DFT results

Hg₂STe [#115], Sb on the Te site, 1 in 8
functional: BLYP
remark: doubtful: it includes the strain energy of another functional's geometry
substitutional energy: 0.78 eV

H₆RuSr₂ [#225], (111) face, 13.0 Å film
functional: DFT-r2SCAN
specific surface energy: 0.54 J m⁻²